Within r2SCAN meta-GGA, the (101) face of Ni4Ti3Sb4 (I-42m, no. 121) (top layer half a layer of Sb, then Ni, from the bulk band edges) is found to have an ionization potential of 4.7 eV. Within r2SCAN meta-GGA, the (001) face of TaNd3O7 (C2221, no. 20) (top layer Nd2O3, then O, from the bulk band edges) (remark: 4f levels left out) is found to have an ionization potential of 4.4 eV. Within r2SCAN meta-GGA, the (100) face of Nb3MgBi6O18 (P1, no. 1) (top layer O, then Bi, from the bulk band edges) is found to have an ionization potential of 5.8 eV. The (010) face of K3NS2O6·H2O (P-1, no. 2) (top layer OH, then O, from the bulk band edges) was studied in HSE06 hybrid DFT, where its ionization potential equals 6.7 eV. The (110) face of AuAgSr2O4 (C2/m, no. 12) (top layer half a layer of SrAg, then O, from the bulk band edges) was studied in HSE06 hybrid DFT, where its ionization potential equals 3.0 eV. The (100) face of VO5As (Pnma, no. 62) (top layer O, then O2As, from the bulk band edges) was studied in HSE06 hybrid DFT, where its ionization potential equals 10.1 eV. Within HSE06 hybrid DFT, the (001) face of SnTe (Pnma, no. 62) (top layer Sn, then Te, from the bulk band edges) is found to have an ionization potential of 4.3 eV. Within r2SCAN meta-GGA, the (001) face of BiYCaSrO6 (P-1, no. 2) (top layer SrCaO2, then O, from the bulk band edges) is found to have an ionization potential of 5.0 eV.